compound & system & functional & remark & V(top vacuum) − V(bottom vacuum) [V] \\
\hline
GaSe monolayer on a polar single-layer CuBiP2Se6 substrate & √3×√3 overlayer rotated by 30° on a 1×1 polar layer strained to match it, the polar layer's out-of-plane polarization pointing away from GaSe, which sits on the face lacking Cu & optB86b-vdW & not checked against measurements & -0.323 \\
AlGaTe3 monolayer, α-In2Se3 structure, tellurium-aluminum-tellurium-gallium-tellurium from the bottom & reversed polarity (4-fold metal at top), cell clamped to the polar one (4-fold metal at bottom) & r2SCAN+rVV10 & not checked against measurements; the polar form is unstable & 1.267 \\
HfS2 monolayer on a polar single-layer CuInP2Se6 substrate & √3×√3 overlayer rotated by 30° on a 1×1 polar layer strained to match it, the polar layer's out-of-plane polarization pointing away from HfS2, which sits on the face lacking Cu & HSE06-D3(BJ) on r2SCAN+rVV10 geometries & not checked against measurements & -0.400 \\